First-principles data

Ga4N3As in Cm; PBEsol; mean distance from Ga to its 2 nearest neighbours 1.997 Å
GaB3N2P2 in Cm, monoclinic; PBEsol; mean distance from Ga to its 2 nearest neighbours 1.962 Å